DFT results

Q: What does GW (G0W0 from HSE06) give for PdBaO₃ [P6₃mc] (-1.2% uniaxial strain along [11-20])?
A: The computed Eg^dir is 4.086 eV.